Simulation summary

When GdO(NO3) (P-421m) is calculated with DFT-HSE06, the ΔH$_f$ is -1.6 eV atom⁻¹.
We ran DFT-r2SCAN on orthorhombic Y$_3$SiS$_2$ (Immm, #71) and found that its ΔH$_f$ is -1.9 eV atom⁻¹.
We ran revTPSS on tetragonal La$_4$Sb$_2$Te (I4/mmm, #139) and found that its ΔH$_f$ is -1.2 eV atom⁻¹.
When Ga4GeSb2Te (I-42m) is calculated with r²SCAN+rVV10, the ΔH$_f$ is -0.2 eV atom⁻¹.
We ran DFT-r2SCAN on Zr2GeTe (P63/mmc) and found that its ΔH$_f$ is -0.8 eV atom⁻¹.
When triclinic TiSn$_4$O$_{10}$ (P$\bar{1}$, #2) is calculated with r²SCAN+rVV10, the ΔH$_f$ is -2.2 eV atom⁻¹.
We ran DFT-r2SCAN on monoclinic MnTaO$_4$ (P2$_1$/c, #14) and found that its ΔH$_f$ is -2.6 eV atom⁻¹.
We ran DFT-HSE06 on monoclinic HfTe$_4$ (P2$_1$/m, #11) and found that its ΔH$_f$ is -0.6 eV atom⁻¹.
When Tl2MgSnTe4 (I-42m) is calculated with r²SCAN+rVV10, the ΔH$_f$ is -0.5 eV atom⁻¹.
We ran DFT-r2SCAN on monoclinic CaSn(AsO$_4$)$_2$ (C2/c, #15) and found that its ΔH$_f$ is -1.9 eV atom⁻¹.
When monoclinic lanthanum orthoniobate is calculated with HSEsol, the ΔH$_f$ is -3.3 eV atom⁻¹.
When tetragonal KMnTe$_2$ (I$\bar{4}$m2, #119) is calculated with DFT-r2SCAN, the ΔH$_f$ is -0.7 eV atom⁻¹.
We ran DFT-r2SCAN on BaAuZn2Ge (I4mm) and found that its ΔH$_f$ is -0.5 eV atom⁻¹.
When tetragonal AgHg$_2$InTe$_4$ (I$\bar{4}$2m, #121) is calculated with r²SCAN+rVV10, the ΔH$_f$ is -0.2 eV atom⁻¹.
When Ni3RuSi2 (Pmc21) is calculated with DFT-r2SCAN, the ΔH$_f$ is -0.5 eV atom⁻¹.
We ran DFT-r2SCAN on orthorhombic Zr$_3$B$_4$ (Immm, #71) and found that its ΔH$_f$ is -0.9 eV atom⁻¹.